Calculated properties

Task: estimate the r2SCAN meta-GGA result for La7Ir3 (space group P63mc).
Answer: ΔHf -0.64 eV/atom